Relaxed structures from a DFT study of Ga on As's site near the interface of Al2O3 on cation-terminated In0.5Ga0.5As(001)

They can include metastable forms and reference structures, such as a clean host or a free molecule. Learned potentials proposed many of the starting structures, and made any amorphous part.

A periodic cell (Al58As47Ga29H2In28O98, charge +1, net moment 1 μB), relaxed in r2SCAN:
262
Lattice="11.849 0 0 0 11.7451 0 0.4268 0.5867 31.418" pbc="T T T"
In 0.514 0.102 0.095
O 8.127 10.954 0.205
In 11.349 6.614 0.298
Ga 2.651 3.257 0.499
Ga 2.956 9.177 0.901
Ga 9.067 9.403 0.891
Ga 7.988 0.917 1.135
As 4.471 4.744 1.442
As 10.155 4.623 1.561
As 7.576 7.556 1.717
As 1.575 7.422 1.786
As 4.479 10.737 1.91
As 1.6 1.619 1.958
As 10.659 10.792 2.021
In 11.784 3.257 3.141
In 5.729 3.303 3.238
Ga 3.072 6.044 3.197
Ga 8.913 6.062 3.171
In 6.006 9.031 3.227
Ga 8.946 0.286 3.346
Ga 3.009 0.242 3.414
In 0.143 9.008 3.368
As 1.68 4.584 4.635
As 7.56 4.571 4.628
As 10.287 1.792 4.74
As 10.299 7.506 4.684
As 4.36 7.589 4.662
As 7.645 10.442 4.718
As 4.417 1.695 4.79
As 1.7 10.483 4.837
In 0.107 6.083 6.142
In 5.98 6.1 6.12
In 6.065 0.186 6.197
In 11.889 0.266 6.179
Ga 3.012 3.182 6.204
Ga 8.93 3.181 6.214
Ga 3.058 9.022 6.249
Ga 8.972 8.982 6.189
As 10.328 4.646 7.63
As 4.392 4.655 7.624
As 7.582 7.542 7.631
As 10.31 10.501 7.625
As 1.662 1.706 7.653
As 7.594 1.706 7.675
As 1.664 7.561 7.654
As 4.43 10.503 7.666
Ga 3.045 0.238 9.11
Ga 8.972 0.223 9.119
In 5.988 3.194 9.121
In 11.908 3.172 9.13
Ga 3.038 6.106 9.108
Ga 8.974 6.108 9.099
In 6.007 9.024 9.138
In 11.908 9.049 9.111
As 4.396 1.718 10.572
As 10.333 1.683 10.594
As 1.655 4.677 10.567
As 7.61 4.667 10.569
As 4.409 7.538 10.586
As 10.331 7.558 10.579
As 1.654 10.528 10.557
As 7.611 10.503 10.58
In 6.047 0.283 12.034
Ga 3.023 3.211 12.004
Ga 8.981 3.205 12.025
Ga 3.001 9.021 11.979
Ga 8.962 9.017 12.039
In 11.935 0.231 12.094
In 6.043 6.121 12.096
In 11.935 6.125 12.098
As 4.391 10.491 13.357
As 1.651 1.81 13.488
As 7.622 1.796 13.498
As 4.405 4.635 13.494
As 10.31 10.463 13.504
As 10.353 4.624 13.551
As 1.662 7.634 13.556
As 7.649 7.575 13.584
Ga 3.076 12.012 14.745
Ga 8.992 0.28 14.89
Ga 3.054 6.115 14.936
In 5.986 9.133 14.902
In 5.965 3.183 15.021
In 11.931 3.211 15.115
Ga 9.017 6.057 15.07
In 11.806 8.982 15.08
As 1.613 10.7 16.199
As 4.493 1.463 16.337
As 7.458 10.766 16.303
As 4.498 7.557 16.381
As 10.369 1.571 16.491
As 7.643 4.54 16.528
As 1.768 4.713 16.488
As 10.376 7.431 16.687
Ga 2.909 9.062 17.407
Ga 8.76 9.119 17.494
Ga 3.077 2.92 17.626
In 6.427 6.451 17.794
In 0.445 0.492 18.004
Ga 8.888 2.824 17.993
O 1.53 8.018 18.146
In 6.094 0.403 18.282
In 0.503 6.202 18.304
O 7.38 8.175 18.389
O 1.629 2.136 18.583
O 7.861 1.506 18.917
O 4.348 3.356 18.934
H 9.668 3.705 19.003
O 2.826 10.042 19.079
O 8.758 10.18 19.112
O 3.385 6.051 19.505
O 4.348 0.725 19.595
Al 1.366 9.003 19.582
O 5.742 10.274 19.668
O 0.747 4.641 19.761
Al 4.593 4.865 19.778
O 6.088 5.851 19.79
Al 7.234 9.316 19.755
O 11.513 9.354 19.822
O 11.686 11.775 19.934
Al 1.175 2.974 20.069
Al 10.207 10.658 20.111
Al 4.054 10.81 20.136
O 11.822 6.984 20.465
Al 4.401 2.274 20.565
Al 8.046 1.502 20.736
O 11.495 2.518 20.83
O 6.305 2.236 20.887
O 2.292 8.349 20.944
Al 3.127 6.844 20.992
O 9.607 0.514 21.097
O 2.627 2.957 21.083
Al 0.497 5.538 21.242
O 7.223 8.238 21.196
Al 11.032 8.364 21.33
O 4.78 4.055 21.368
Al 6.227 6.741 21.355
O 9.617 9.568 21.408
O 8.601 3.125 21.489
Al 11.462 0.847 21.594
O 3.214 10.651 21.793
Al 10.327 3.311 21.943
Al 6.745 3.726 21.891
O 7.382 11.963 21.919
O 2.158 5.689 21.989
O 4.581 6.955 21.983
O 4.338 1.235 22.163
O 10.995 4.937 22.223
O 1.275 0.957 22.375
Al 3.107 4.106 22.429
O 6.965 5.472 22.355
O 9.927 7.418 22.472
Al 8.525 8.582 22.495
O 0.364 9.075 22.514
Al 2.182 9.277 22.465
Al 6.02 1.132 22.592
Al 9.019 11.521 22.797
Al 2.905 12.145 22.8
O 10.902 11.473 23.008
O 11.032 2.39 23.284
O 6.558 2.74 23.344
Al 10.315 6.046 23.477
O 1.64 3.777 23.604
O 2.907 8.124 23.628
O 4.189 4.773 23.702
O 8.587 9.996 23.67
Al 1.049 2.1 23.765
Al 3.836 6.585 23.798
O 7.641 7.717 23.838
Al 11.83 10.247 23.806
O 8.882 1.183 23.958
Al 7.306 6.018 24.043
O 1.808 10.349 24.072
O 8.987 5.208 24.248
O 2.838 1.303 24.348
O 6.202 0.514 24.364
O 11.769 6.381 24.459
Al 7.378 1.824 24.579
Al 1.217 5.136 24.726
O 5.311 6.84 24.728
Al 10.34 1.73 24.919
Al 2.416 8.993 25.093
Al 8.204 8.973 25.099
O 12.126 1.474 25.217
Al 5.071 4.672 25.243
O 11.038 9.585 25.232
O 6.827 4.825 25.259
O 2.655 5.981 25.25
O 6.386 9.579 25.373
O 9.482 7.621 25.594
Al 8.572 4.197 25.733
Al 11.41 7.79 25.715
Al 3.759 1.467 25.849
O 10.276 3.403 25.847
Al 6.147 11.262 25.82
Al 5.423 8.196 25.871
O 7.88 2.563 26.04
O 4.674 3.037 25.978
O 1.257 8.336 26.226
O 3.748 8.768 26.212
O 9.795 0.555 26.309
O 1.09 4.317 26.309
O 4.635 11.811 26.533
O 8.601 9.771 26.7
Al 10.305 10.55 26.677
Al 0.816 1.044 26.79
O 4.538 5.374 26.901
Al 2.648 5.119 27.026
O 12.148 11.181 27.036
O 2.467 1.466 27.104
Al 11.494 3.68 27.113
O 11.134 6.601 27.087
Al 9.367 6.738 27.108
O 6.567 7.547 27.105
O 7.01 12.075 27.19
O 8.692 5.137 27.268
Al 8.488 1.356 27.39
Al 2.632 8.097 27.585
Al 4.88 3.668 27.744
O 11.666 2.067 27.863
O 1.937 6.465 27.99
Al 5.59 6.384 28.123
Al 7.628 8.978 28.062
O 3.133 3.8 28.232
O 10.822 9.501 28.204
Al 5.47 12.029 28.3
O 4.177 7.582 28.427
O 6.01 9.81 28.43
O 4.968 2.08 28.495
O 8.625 2.744 28.545
O 6.218 4.677 28.52
Al 12.122 6.241 28.47
O 8.842 7.594 28.508
Al 0.433 10.371 28.561
Al 3.139 1.913 28.727
Al 7.958 4.313 28.703
O 11.836 4.51 28.712
O 2.012 9.515 28.687
O 9.313 12.17 28.874
Al 10.796 1.295 29.223
O 3.777 11.883 29.179
Al 5.203 8.611 29.427
Al 9.985 8.582 29.484
O 8.42 9.67 29.591
O 6.215 7.184 29.743
O 11.43 7.237 29.69
O 11.899 11.693 29.715
Al 3.042 10.464 29.793
O 6.517 12.057 29.829
Al 8.134 11.355 29.902
O 1.86 2.098 29.958
Al 0.768 3.511 29.998
O 8.354 4.825 30.394
O 11.063 2.593 30.491
O 4.2 9.381 30.614
O 1.632 4.588 31.082
H 4.386 2.709 31.211
O 10.469 8.895 31.194
Ga 9.424 3.466 31.302
O 2.175 10.772 31.288
In 5.678 1.337 31.407
In 7.11 6.312 31.368

A periodic cell (Al58As47Ga29H2In28O98, charge +1, net moment 1 μB), relaxed in r2SCAN:
262
Lattice="11.849 0 0 0 11.7451 0 0.4268 0.5867 31.418" pbc="T T T"
In 6.513 5.705 0.047
In 0.483 0.112 0.051
O 7.912 10.714 0.12
Ga 2.707 3.293 0.235
In 6.085 0.273 0.303
In 11.436 6.7 0.289
Ga 8.988 9.375 0.832
Ga 2.931 9.186 0.864
As 4.362 4.801 1.514
As 10.296 4.72 1.709
As 7.562 7.534 1.736
As 1.723 1.654 1.817
As 1.555 7.493 1.853
As 10.58 10.814 1.923
As 4.47 10.657 1.95
Ga 7.424 1.587 2.12
In 0.105 3.157 3.154
In 5.779 3.402 3.215
Ga 3.098 6.112 3.241
Ga 8.848 6.129 3.264
In 6.002 9.013 3.279
Ga 3.043 0.306 3.38
Ga 9.123 0.333 3.409
In 0.096 9.129 3.357
As 1.701 4.634 4.656
As 7.55 4.648 4.728
As 4.368 7.613 4.744
As 10.319 7.563 4.692
As 7.662 10.505 4.696
As 4.439 1.771 4.771
As 10.399 1.848 4.818
As 1.717 10.548 4.817
In 6.065 0.243 6.181
In 0.113 0.298 6.249
Ga 3.036 3.22 6.213
Ga 8.96 3.236 6.238
In 0.115 6.123 6.154
In 5.99 6.161 6.218
Ga 8.982 9.038 6.194
Ga 3.054 9.084 6.259
As 10.332 10.536 7.64
As 7.618 1.736 7.672
As 1.709 1.762 7.702
As 4.403 4.675 7.665
As 10.349 4.696 7.659
As 1.675 7.602 7.663
As 7.607 7.62 7.673
As 4.442 10.558 7.67
Ga 3.076 0.28 9.14
Ga 8.986 0.258 9.128
In 6.015 3.212 9.138
Ga 3.046 6.142 9.123
Ga 8.992 6.156 9.124
In 11.917 9.076 9.13
In 11.926 3.215 9.156
In 6.009 9.087 9.161
As 4.426 1.748 10.603
As 10.348 1.715 10.604
As 1.671 4.715 10.59
As 7.626 4.701 10.579
As 4.422 7.574 10.594
As 10.348 7.593 10.608
As 7.627 10.546 10.6
As 1.671 10.559 10.567
Ga 3.04 3.24 12.019
Ga 8.996 3.235 12.035
Ga 3.01 9.048 11.989
In 6.066 0.312 12.065
In 11.946 0.257 12.102
In 6.053 6.152 12.103
In 11.948 6.153 12.122
Ga 8.97 9.05 12.056
As 4.403 10.511 13.367
As 1.663 1.833 13.495
As 7.642 1.827 13.515
As 4.419 4.665 13.504
As 10.322 10.492 13.517
As 10.365 4.645 13.564
As 7.659 7.6 13.594
As 1.675 7.662 13.57
Ga 3.083 0.284 14.751
Ga 9.005 0.306 14.905
Ga 3.063 6.136 14.945
In 5.992 9.151 14.913
In 5.975 3.208 15.028
In 11.941 3.225 15.125
Ga 9.025 6.077 15.077
In 11.814 9.004 15.09
As 1.621 10.717 16.208
As 4.506 1.477 16.333
As 7.47 10.781 16.309
As 4.506 7.573 16.39
As 10.383 1.588 16.507
As 7.655 4.555 16.534
As 1.778 4.727 16.491
As 10.385 7.446 16.692
Ga 2.91 9.07 17.411
Ga 8.769 9.13 17.499
Ga 3.081 2.925 17.619
In 6.432 6.461 17.794
In 0.446 0.492 18.023
Ga 8.895 2.836 18.003
O 1.533 8.023 18.147
In 6.098 0.408 18.281
In 0.506 6.207 18.307
O 7.387 8.184 18.386
O 1.635 2.139 18.574
O 7.871 1.509 18.916
O 4.353 3.352 18.929
H 9.662 3.727 19.015
O 2.824 10.042 19.086
O 8.764 10.185 19.12
O 3.386 6.044 19.504
O 4.347 0.72 19.585
Al 1.367 9.004 19.586
O 5.742 10.271 19.665
O 0.755 4.643 19.758
Al 4.597 4.86 19.773
O 6.088 5.851 19.785
Al 7.237 9.32 19.755
O 11.512 9.349 19.825
O 11.689 11.773 19.953
Al 1.176 2.972 20.059
Al 10.214 10.659 20.12
Al 4.058 10.806 20.136
O 11.82 6.978 20.468
Al 4.4 2.267 20.556
Al 8.048 1.49 20.734
O 11.491 2.517 20.802
O 6.305 2.218 20.883
O 2.289 8.34 20.946
Al 3.128 6.836 20.99
O 9.61 0.509 21.109
O 2.626 2.947 21.076
Al 0.497 5.531 21.242
O 7.223 8.231 21.189
Al 11.031 8.359 21.33
O 4.783 4.042 21.36
Al 6.229 6.734 21.351
O 9.619 9.57 21.417
O 8.597 3.115 21.486
Al 11.452 0.862 21.623
O 3.222 10.634 21.795
Al 10.326 3.302 21.923
Al 6.74 3.707 21.89
O 7.377 11.935 21.897
O 2.16 5.681 21.991
O 4.582 6.949 21.982
O 4.336 1.222 22.148
O 10.997 4.922 22.222
O 6.96 5.454 22.344
O 1.278 0.935 22.369
Al 3.104 4.092 22.421
O 9.922 7.407 22.462
Al 8.52 8.569 22.487
O 0.362 9.068 22.517
Al 2.182 9.265 22.468
Al 6.019 1.109 22.575
Al 9.006 11.498 22.792
Al 2.908 12.131 22.788
O 10.887 11.462 23.039
O 11.041 2.328 23.229
O 6.55 2.716 23.343
Al 10.314 6.04 23.471
O 1.635 3.758 23.594
O 2.907 8.109 23.632
O 4.186 4.761 23.687
O 8.571 9.976 23.669
Al 1.075 2.07 23.771
Al 3.834 6.569 23.787
O 7.627 7.693 23.82
Al 11.829 10.234 23.815
O 8.852 1.179 23.937
Al 7.312 5.991 24.027
O 1.809 10.337 24.074
O 8.985 5.18 24.221
O 6.187 0.472 24.339
O 2.829 1.301 24.33
O 11.78 6.367 24.438
Al 7.346 1.79 24.588
Al 1.217 5.116 24.714
O 5.296 6.801 24.743
Al 10.345 1.668 24.863
Al 8.196 8.939 25.087
Al 2.423 8.986 25.095
O 12.123 1.449 25.213
Al 5.066 4.671 25.231
O 6.832 4.794 25.239
O 11.042 9.556 25.237
O 2.661 5.944 25.256
O 6.374 9.532 25.376
O 9.488 7.566 25.547
Al 8.567 4.141 25.682
Al 11.424 7.771 25.696
Al 3.729 1.461 25.844
O 10.26 3.348 25.761
Al 6.099 11.219 25.795
O 4.654 3.031 25.948
Al 5.41 8.156 25.892
O 7.847 2.526 26.066
O 9.783 0.495 26.247
O 1.265 8.31 26.213
O 3.745 8.759 26.221
O 1.06 4.307 26.296
O 4.597 11.79 26.498
O 8.608 9.696 26.694
Al 10.303 10.503 26.693
Al 0.772 1.04 26.815
O 4.553 5.346 26.916
Al 2.638 5.104 27.015
O 2.43 1.468 27.089
Al 11.443 3.667 27.057
O 11.15 6.584 27.06
Al 9.385 6.66 27.05
O 6.581 7.468 27.087
O 12.108 11.177 27.074
O 6.973 12.033 27.146
O 8.755 5.035 27.236
Al 8.483 1.252 27.323
Al 2.609 8.09 27.59
Al 4.874 3.642 27.721
O 11.607 2.081 27.858
O 1.928 6.447 27.991
Al 7.629 8.846 28.024
Al 5.613 6.319 28.124
O 3.112 3.786 28.206
O 10.826 9.451 28.227
Al 5.436 12.048 28.289
O 4.945 2.056 28.434
O 4.173 7.546 28.406
O 6.042 9.711 28.414
O 8.882 2.647 28.523
O 6.295 4.587 28.473
Al 12.115 6.22 28.453
O 8.861 7.47 28.464
Al 12.208 10.427 28.635
Al 3.131 1.889 28.716
Al 8.037 4.19 28.667
O 11.772 4.499 28.67
O 1.948 9.509 28.699
O 9.252 12.031 28.776
O 3.74 11.853 29.105
Al 10.546 1.441 29.177
Al 5.194 8.562 29.417
Al 9.976 8.482 29.463
O 8.415 9.5 29.542
O 6.189 7.108 29.745
O 11.383 7.136 29.715
O 11.732 11.797 29.73
Al 3.031 10.449 29.756
Al 8.1 11.173 29.787
O 6.529 11.999 29.76
O 1.801 2.07 29.899
Al 0.786 3.51 29.906
O 8.402 4.766 30.371
O 10.975 2.729 30.509
O 4.181 9.358 30.588
H 4.218 3.245 30.722
O 1.555 4.615 31.014
Ga 9.911 4.121 31.183
O 10.469 8.868 31.176
O 2.144 10.771 31.241

A periodic cell (Al58As47Ga29H2In28O98, charge +2), relaxed in r2SCAN:
262
Lattice="11.849 0 0 0 11.7451 0 0.4268 0.5867 31.418" pbc="T T T"
In 0.482 0.097 0.098
O 8.138 10.937 0.209
In 11.344 6.586 0.287
Ga 2.577 3.336 0.586
Ga 2.936 9.142 0.936
Ga 9.064 9.367 0.898
Ga 8.283 0.83 1.168
As 4.475 4.744 1.445
As 10.139 4.615 1.567
As 7.571 7.533 1.711
As 1.55 7.4 1.802
As 4.47 10.729 1.906
As 1.559 1.619 1.959
As 10.646 10.778 2.034
In 11.754 3.261 3.176
Ga 3.058 6.044 3.219
Ga 8.909 6.059 3.185
In 6.014 9 3.228
In 5.696 3.37 3.32
Ga 8.949 0.245 3.45
Ga 2.995 0.257 3.408
In 0.15 9.002 3.396
As 1.667 4.581 4.648
As 7.563 4.593 4.662
As 10.288 7.508 4.689
As 4.349 7.594 4.666
As 4.402 1.694 4.796
As 10.284 1.79 4.78
As 7.609 10.418 4.752
As 1.7 10.497 4.84
In 6.045 0.194 6.226
In 11.894 0.265 6.214
Ga 2.997 3.179 6.225
Ga 8.921 3.183 6.249
In 0.096 6.088 6.16
In 5.972 6.118 6.152
Ga 8.965 8.971 6.216
Ga 3.049 9.032 6.262
As 4.382 4.657 7.63
As 10.323 4.65 7.645
As 10.303 10.498 7.634
As 1.658 1.71 7.677
As 7.583 1.707 7.691
As 7.575 7.547 7.657
As 1.657 7.567 7.658
As 4.419 10.503 7.681
Ga 3.039 0.239 9.132
Ga 8.966 0.223 9.134
In 5.977 3.2 9.139
Ga 3.03 6.11 9.117
Ga 8.968 6.108 9.121
In 11.901 9.05 9.127
In 11.902 3.178 9.153
In 6 9.032 9.163
As 4.392 1.718 10.583
As 10.327 1.682 10.601
As 1.652 4.683 10.575
As 7.604 4.668 10.579
As 4.402 7.537 10.593
As 10.327 7.559 10.59
As 1.647 10.529 10.566
As 7.607 10.508 10.592
In 6.045 0.288 12.048
Ga 3.018 3.214 12.013
Ga 8.976 3.205 12.034
Ga 2.995 9.021 11.988
Ga 8.958 9.018 12.05
In 11.929 0.232 12.105
In 6.039 6.124 12.107
In 11.932 6.128 12.112
As 4.389 10.49 13.357
As 1.647 1.812 13.49
As 7.62 1.798 13.505
As 4.403 4.635 13.497
As 10.306 10.463 13.509
As 10.35 4.622 13.553
As 1.659 7.636 13.561
As 7.646 7.577 13.588
Ga 3.074 12.012 14.743
Ga 8.991 0.281 14.895
Ga 3.053 6.116 14.937
In 5.982 9.136 14.906
In 5.962 3.185 15.026
In 11.928 3.211 15.119
Ga 9.015 6.055 15.071
In 11.803 8.983 15.085
As 1.614 10.698 16.195
As 4.492 1.46 16.333
As 7.458 10.765 16.303
As 4.498 7.556 16.38
As 10.37 1.569 16.493
As 7.645 4.538 16.527
As 1.769 4.712 16.484
As 10.373 7.429 16.686
Ga 2.91 9.061 17.403
Ga 8.76 9.118 17.491
Ga 3.078 2.919 17.618
In 6.43 6.452 17.786
In 0.45 0.489 17.999
Ga 8.89 2.824 17.992
O 1.531 8.016 18.14
In 6.094 0.402 18.276
In 0.5 6.203 18.291
O 7.38 8.175 18.385
O 1.631 2.134 18.576
O 7.862 1.506 18.915
O 4.35 3.355 18.927
H 9.67 3.705 19.003
O 2.822 10.043 19.074
O 8.758 10.179 19.111
O 3.39 6.053 19.497
O 4.349 0.725 19.592
Al 1.363 9 19.575
Al 7.231 9.317 19.748
O 5.74 10.273 19.664
O 0.749 4.643 19.751
Al 4.597 4.866 19.766
O 6.093 5.851 19.783
O 11.509 9.352 19.813
O 11.69 11.771 19.931
Al 1.177 2.977 20.057
Al 10.208 10.657 20.103
Al 4.053 10.81 20.129
O 11.831 6.99 20.462
Al 4.399 2.277 20.553
Al 8.05 1.502 20.73
O 11.502 2.516 20.825
O 6.306 2.235 20.885
O 2.296 8.352 20.937
Al 3.133 6.848 20.98
O 9.612 0.516 21.095
O 2.628 2.961 21.073
Al 0.507 5.542 21.23
O 7.227 8.242 21.193
Al 6.233 6.743 21.344
Al 11.034 8.366 21.322
O 4.785 4.06 21.359
O 9.624 9.578 21.412
O 8.604 3.127 21.482
Al 11.468 0.843 21.582
O 3.219 10.655 21.791
Al 10.331 3.314 21.929
Al 6.75 3.731 21.876
O 7.385 11.97 21.923
O 2.167 5.693 21.985
O 4.586 6.958 21.977
O 4.335 1.25 22.159
O 11.007 4.937 22.212
O 6.975 5.475 22.345
O 1.28 0.96 22.374
Al 3.116 4.108 22.415
O 9.93 7.421 22.466
Al 8.528 8.587 22.488
O 0.367 9.08 22.506
Al 2.186 9.28 22.455
Al 6.02 1.15 22.575
Al 9.022 11.523 22.791
Al 2.911 12.148 22.795
O 10.905 11.485 23.014
O 11.033 2.403 23.282
O 6.562 2.755 23.337
Al 10.329 6.046 23.46
O 1.652 3.777 23.598
O 2.91 8.126 23.621
Al 1.045 2.109 23.75
O 4.191 4.775 23.694
O 8.589 10 23.669
Al 3.844 6.589 23.774
O 7.646 7.717 23.835
Al 11.832 10.25 23.796
O 8.88 1.184 23.962
Al 7.333 6.013 24.025
O 1.807 10.349 24.07
O 9.005 5.208 24.24
O 6.184 0.536 24.362
O 2.852 1.286 24.357
O 11.776 6.384 24.452
Al 7.378 1.838 24.571
Al 1.224 5.137 24.711
O 5.306 6.835 24.728
Al 10.348 1.732 24.903
Al 2.417 8.994 25.082
Al 8.213 8.97 25.091
O 12.136 1.488 25.209
Al 5.084 4.689 25.224
O 2.66 5.983 25.247
O 11.042 9.584 25.226
O 6.842 4.835 25.251
O 6.39 9.578 25.363
O 9.485 7.625 25.594
Al 8.584 4.201 25.724
Al 11.415 7.789 25.704
Al 3.782 1.457 25.842
O 10.28 3.401 25.845
Al 6.161 11.26 25.79
Al 5.424 8.197 25.856
O 7.88 2.571 26.04
O 4.688 3.038 25.971
O 1.263 8.34 26.225
O 3.752 8.776 26.204
O 9.815 0.559 26.305
O 1.098 4.322 26.302
O 4.655 11.797 26.556
O 8.602 9.774 26.695
Al 10.309 10.548 26.663
Al 0.823 1.04 26.773
O 4.553 5.379 26.894
Al 2.656 5.142 26.995
O 12.153 11.181 27.024
O 2.485 1.427 27.115
Al 11.503 3.684 27.102
O 11.14 6.604 27.081
Al 9.373 6.743 27.106
O 6.564 7.568 27.109
O 7.039 12.074 27.159
O 8.7 5.141 27.263
Al 8.514 1.362 27.37
Al 2.639 8.1 27.567
Al 4.902 3.672 27.721
O 11.693 2.073 27.857
O 1.947 6.47 27.984
Al 5.597 6.386 28.114
Al 7.629 8.987 28.056
O 3.143 3.819 28.206
O 10.823 9.508 28.203
Al 5.531 12.009 28.248
O 4.179 7.591 28.423
O 6.003 9.839 28.446
O 4.939 2.064 28.477
O 8.68 2.746 28.532
O 6.234 4.668 28.509
Al 12.131 6.244 28.458
O 8.843 7.598 28.507
Al 0.432 10.38 28.548
Al 3.107 2.013 28.685
Al 7.977 4.302 28.689
O 11.841 4.513 28.707
O 2.023 9.54 28.674
O 9.323 12.168 28.871
Al 10.799 1.309 29.202
O 3.86 11.883 29.348
Al 5.205 8.61 29.427
Al 9.986 8.585 29.478
O 8.415 9.678 29.591
O 6.216 7.181 29.737
O 11.44 7.24 29.681
O 11.914 11.708 29.703
Al 3.027 10.426 29.823
O 6.55 12.115 29.808
Al 8.143 11.368 29.905
O 1.882 2.128 29.961
Al 0.763 3.525 30.001
O 8.355 4.799 30.392
O 11.077 2.591 30.49
O 4.196 9.358 30.635
In 5.052 0.958 31.072
O 1.598 4.624 31.09
O 10.471 8.883 31.192
H 4.432 2.639 31.272
Ga 9.439 3.469 31.297
O 2.178 10.775 31.314
In 7.117 6.3 31.351
